At the HSE06 level, Fe on Sn's site in rutile SnO2 (P42/mnm) (in its lowest form at each charge) (remark: the supercell may bias an open shell's anisotropy; it may have changed its form; not checked against measurements) shows a CTL (+1/0) referenced to the valence band edge, -2% in-plane biaxial strain on (001) of 0.704 eV.